{"compound": "orthorhombic NiCoGeSi", "space_group": "#31", "method": "DFT (PBE)", "DOS near EF (about ±0.2 eV) [states/eV per atom]": 0.358}
{"compound": "trigonal TiSSe", "space_group": "#156", "method": "DFT (LDA)", "DOS near EF (about ±0.2 eV) [states/eV per atom]": 0.269, "average electron speed at the Fermi level [10⁵ m/s]": 3.718}